{"formula": "AmS2Cl2", "sg": "C2/m", "xc": "r2SCAN+rVV10", "conduction-band effective mass [m0]": 4.20}
{"formula": "Ta3TiO6", "sg": "R-3", "xc": "r2SCAN+U", "conduction-band effective mass [m0]": 4.70}
{"formula": "C8H5Mn2NO8", "sg": "P-1", "xc": "r2SCAN+rVV10", "conduction-band effective mass [m0]": 19.00}
{"formula": "Ta2CaLi2O7", "sg": "I4/mmm", "xc": "r2SCAN", "conduction-band effective mass [m0]": 0.46}
{"formula": "LuAgCs2Br6", "sg": "Fm-3m", "xc": "r2SCAN+rVV10", "conduction-band effective mass [m0]": 0.29}
{"formula": "Ca2TaMoO6", "sg": "P21/m", "xc": "r2SCAN+U", "conduction-band effective mass [m0]": 2.60}
{"formula": "Fe2Se3O12", "sg": "P21/c", "xc": "r2SCAN+U", "conduction-band effective mass [m0]": 17.00}
{"formula": "C11H20N2O4", "sg": "P-1", "xc": "r2SCAN+rVV10", "conduction-band effective mass [m0]": 1.20}
{"formula": "EuLaGe2O7", "sg": "C2", "xc": "r2SCAN", "conduction-band effective mass [m0]": 15.00}
{"formula": "Au2CdF12", "sg": "C2/c", "xc": "r2SCAN", "conduction-band effective mass [m0]": 7.50}
{"formula": "GaBi3S6", "sg": "Cmc21", "xc": "r2SCAN+rVV10", "conduction-band effective mass [m0]": 0.43}
{"formula": "Pu3FeTl2O12", "sg": "C2/m", "xc": "r2SCAN", "conduction-band effective mass [m0]": 5.70}
{"formula": "PdNiCaO4", "sg": "Imma", "xc": "r2SCAN+U", "conduction-band effective mass [m0]": 1.70}
{"formula": "Ba3As4", "sg": "Fdd2", "xc": "r2SCAN+rVV10", "conduction-band effective mass [m0]": 0.71}
{"formula": "CmZnSbO", "sg": "P4/nmm", "xc": "r2SCAN", "conduction-band effective mass [m0]": 0.21}
{"formula": "MnBaCl5", "sg": "Cc", "xc": "r2SCAN+U+rVV10", "conduction-band effective mass [m0]": 4.60}
{"formula": "AuRbH4", "sg": "C2/c", "xc": "r2SCAN", "conduction-band effective mass [m0]": 0.66}
{"formula": "Na2Pb3ZrS6", "sg": "C2/m", "xc": "r2SCAN", "conduction-band effective mass [m0]": 1.10}
{"formula": "HfInCuSe2S", "sg": "Cmcm", "xc": "r2SCAN", "conduction-band effective mass [m0]": 0.55}
{"formula": "K3Y2InS6", "sg": "C2/m", "xc": "r2SCAN+rVV10", "conduction-band effective mass [m0]": 0.74}
{"formula": "C5H10ClN3", "sg": "P21/c", "xc": "r2SCAN+rVV10", "conduction-band effective mass [m0]": 2.90}
{"formula": "C12H8Cl2N4Pd", "sg": "P21/c", "xc": "r2SCAN+rVV10", "conduction-band effective mass [m0]": 5.00}
{"formula": "SnMnPb2Cl8", "sg": "P2/m", "xc": "r2SCAN+U+rVV10", "conduction-band effective mass [m0]": 1.20}
{"formula": "ordered Ba0.5Ca0.5Te", "sg": "C2/m", "xc": "r2SCAN+rVV10", "conduction-band effective mass [m0]": 0.39}